Calculated properties

Within RPBE ΔSCF on r2SCAN+rVV10 geometries, a Cl atom (in Cl2Si; bonded to Si, and to Co of the surface) of reacted Si2Cl6 (split into Cl3Si2 (on Co) and 3 × Cl (on Co)) on clean Co(0001) (coverage 1.19 × 10¹⁴ cm⁻²) (remark: its lab check passed, but had no case like this; other products may be lower) is found to have a core-level Cl 2p3/2 binding energy (from the Fermi level, calibrated to one measured line) of 198.92 eV.
Within r2SCAN-D4//ωB97X-D3(BJ), the gas-phase dissociative ionization e⁻ + BCl2(OEt) → BCl(OEt)⁺ + Cl + 2 e⁻ (remark: not checked against measurements) is found to have a thermochemical threshold energy at 0 K of 11.57 eV.